Calculations on Sn2Ge3S2Se3 [R3m] with MACE-MPA-0 (machine-learned potential) yield a lowest zone-center optical phonon frequency (negative if imaginary) of 33.17 cm-1.